{"formula": "fluorinated anatase TiO2(001), with 4.7 terminal F per nm²", "case": "etch step HCl(g) → Cl (on 1 Ti) + H (on 1 O), with the surface's Ti-F formed (HCl splitting its H-Cl bond, starting over Ti and O), 1.28 nm² cell", "xc": "HSE06-D3(BJ)//r2SCAN+rVV10", "remark": "not checked against measurements; other bonds change too", "overall reaction energy of the same dissociative step from non-interacting reactants to the most stable final state found (which may not be bonded as written) [eV]": -0.67}